- PdNiGe (P4/nmm, tetragonal), (111) surface: PET-MAD E_ads(H2, molecular) (MLIP energies and geometries) -0.50 eV
- Ru16TaSi15 (Fm-3m, cubic), (110) surface: PET-MAD E_ads(H2, molecular) (MLIP energies and geometries) -0.49 eV